| Compound | Symmetry | Functional | Formation energy [eV atom⁻¹] |
|---|---|---|---|
| cubic Zr₃EuO₄F₆ | #225 | PBE+U | -4.0 |
| Pb4CGe3 | Amm2 | PET-OMat-S (machine-learned potential) | 0.6 |
| orthorhombic Ir₃TiO₈ | #65 | SevenNet-0 (machine-learned potential) | -1.3 |
| orthorhombic AlGaInP₃ | #20 | MACE-MPA-0+D3(BJ) (machine-learned potential) | -0.4 |